Within rev-vdW-DF2, the decomposition of adsorbed IrO(chd) to adsorbed IrO and adsorbed 1,3-cyclohexadiene on Ir(211) (chd: 1,3-cyclohexadiene) (remark: DFT didn't follow the whole path) is found to have an Ir-C bond length in the transition state (breaking bond) of 2.30 angstrom, a ν_imag of the transition state (magnitude, slab frozen) of 130 cm^-1, a net QTAIM charge on the adsorbate in the transition state of -0.38 e and a ZPE correction to the forward barrier of -0.02 eV.